Relaxed structures from a DFT study of these cases:
- the B step (close-packed, with a triangular microfacet) on the (111) surface of Co (Fm-3m); unreconstructed, one layer high, from the vicinal (221) surface with terraces 7.1 Å wide
- the (221) surface of Co (Fm-3m); unreconstructed, vicinal to (111)

They can include metastable forms, forms that only their symmetry keeps from distorting, and reference structures, such as a clean host or a free molecule. Many lattices were held, and may come from another functional.

A slab (30 Co atoms, net moment 49.2 μB), relaxed in PBEsol:
30
Lattice="2.4482 0 0 0 7.3446 0 0 0 28.7" pbc="T T F"
Co 1.836 7.174 6.09
Co 0.612 1.831 6.608
Co 1.836 3.865 7.157
Co 0.612 5.891 7.669
Co 1.836 0.605 8.277
Co 0.612 2.654 8.844
Co 1.836 4.689 9.43
Co 0.612 6.719 10.017
Co 1.836 1.421 10.606
Co 0.612 3.469 11.173
Co 1.836 5.511 11.751
Co 0.612 0.204 12.327
Co 1.836 2.243 12.899
Co 0.612 4.28 13.483
Co 1.836 6.321 14.065
Co 0.612 1.023 14.635
Co 1.836 3.065 15.217
Co 0.612 5.101 15.801
Co 1.836 7.141 16.373
Co 0.612 1.834 16.949
Co 1.836 3.876 17.527
Co 0.612 5.924 18.094
Co 1.836 0.626 18.683
Co 0.612 2.655 19.27
Co 1.836 4.691 19.856
Co 0.612 6.739 20.423
Co 1.836 1.454 21.031
Co 0.612 3.48 21.543
Co 1.836 5.513 22.092
Co 0.612 0.17 22.61

A slab (22 Co atoms, net moment 36.3 μB), relaxed in PBEsol:
22
Lattice="2.4482 0 0 0 7.3446 0 0 0 24.1" pbc="T T F"
Co 1.836 0.649 6.093
Co 0.612 2.654 6.616
Co 1.836 4.683 7.175
Co 0.612 6.712 7.676
Co 1.836 1.425 8.279
Co 0.612 3.473 8.861
Co 1.836 5.508 9.441
Co 0.612 0.195 10.019
Co 1.836 2.24 10.618
Co 0.612 4.289 11.196
Co 1.836 6.329 11.76
Co 0.612 1.015 12.34
Co 1.836 3.056 12.904
Co 0.612 5.105 13.482
Co 1.836 7.149 14.081
Co 0.612 1.836 14.659
Co 1.836 3.872 15.239
Co 0.612 5.919 15.821
Co 1.836 0.632 16.424
Co 0.612 2.661 16.925
Co 1.836 4.691 17.484
Co 0.612 6.696 18.007
